Simulation summary

| Compound | Space group | Case | Method | Remark | Result |
|---|---|---|---|---|---|
| Ir2Nb3B4 | Immm | (010) surface | RPBE | - | adsorption energy of atomic oxygen at the GGA-RPBE level 0.30 eV; adsorption energy of CO calculated with the RPBE functional -1.94 eV; DFT-RPBE adsorption energy of atomic oxygen minus that of CO 2.23 eV |
| Cu5O3 | P-3m1 | (0001) surface, slab: large | RPBE | relaxed again to a c axis 7% longer than its try's | adsorption energy of atomic oxygen at the GGA-RPBE level 2.53 eV; adsorption energy of OH calculated with the RPBE functional 1.21 eV; DFT-RPBE adsorption energy of atomic oxygen minus that of OH 1.32 eV |
| Pt4CrMg | P4/mmm | (100) surface | RPBE | - | adsorption energy of atomic oxygen at the GGA-RPBE level 0.10 eV; adsorption energy of CO calculated with the RPBE functional -1.97 eV; DFT-RPBE adsorption energy of atomic oxygen minus that of CO 2.07 eV |
| Gd2Os | I4/mmm | (001) surface | RPBE | - | adsorption energy of atomic oxygen at the GGA-RPBE level -1.96 eV; adsorption energy of atomic nitrogen at the GGA-RPBE level -1.46 eV; ΔE_N* − ΔE_O* (RPBE) 0.50 eV |
| Sn2CuPtNa2 | P2_1/c | (011) surface | RPBE | - | adsorption energy of atomic oxygen at the GGA-RPBE level 0.38 eV; adsorption energy of CO calculated with the RPBE functional -1.25 eV; DFT-RPBE adsorption energy of atomic oxygen minus that of CO 1.63 eV |
| PtCo3 | Pmma | (112) surface, slab: large | RPBE | - | adsorption energy of atomic oxygen at the GGA-RPBE level 0.10 eV |
| AlCu12 | Im-3 | (310) surface | RPBE | relaxed again to a volume 8% larger than its try's | adsorption energy of atomic oxygen at the GGA-RPBE level -0.06 eV; adsorption energy of CO calculated with the RPBE functional -0.55 eV; DFT-RPBE adsorption energy of atomic oxygen minus that of CO 0.49 eV |
| Lu3NiRh2 | P4/mmm | (103) surface | RPBE | - | adsorption energy of atomic oxygen at the GGA-RPBE level -1.82 eV; adsorption energy of atomic nitrogen at the GGA-RPBE level -1.30 eV; ΔE_N* − ΔE_O* (RPBE) 0.53 eV |